When Ca$_4$Cu [Pm$\bar{3}$m] is calculated with PBEsol, the enthalpy of formation is 0.02 eV/atom.
We ran rev-vdW-DF2 on ZrNiCuAl [F$\bar{4}$3m] and found that its enthalpy of formation is -0.52 eV/atom.
We ran PBEsol+D3 on Rb$_2$FCl [R$\bar{3}$m] and found that its enthalpy of formation is -2.38 eV/atom.
When SnPtS$_4$ [P2/m] is calculated with LAK (remark: doubtful: it includes the strain energy of another functional's geometry), the enthalpy of formation is -0.26 eV/atom.
We ran revTPSS on V$_4$MoC$_4$ [I4/m] (remark: doubtful: it includes the strain energy of another functional's geometry) and found that its enthalpy of formation is -0.55 eV/atom.
When chalcopyrite AuInTe$_2$ is calculated with PET-OMAD-S (machine-learned potential), the enthalpy of formation is -0.15 eV/atom.
When YAlSi [P-62m] is calculated with PET-OMAD-S (machine-learned potential), the enthalpy of formation is -0.62 eV/atom.
When ZrNb$_2$Al$_2$ [P4/mbm] is calculated with vdW-DF2, the enthalpy of formation is -0.35 eV/atom.
We ran PBEsol on Fr$_2$MnI$_4$Cl$_2$ [I4/mmm] and found that its enthalpy of formation is -1.19 eV/atom.
We ran PET-MAD-S 1.6 (machine-learned potential) on K$_2$InLiTeSe [I2$_1$2$_1$2$_1$] and found that its enthalpy of formation is -0.94 eV/atom.
When ZnSnSb2 [I-42d] is calculated with r2SCAN, the enthalpy of formation is -0.11 eV/atom.
When In$_2$GaTeSe$_2$ [P3m1] is calculated with r2SCAN+SOC (remark: doubtful: it includes the strain energy of another functional's geometry), the enthalpy of formation is -0.57 eV/atom.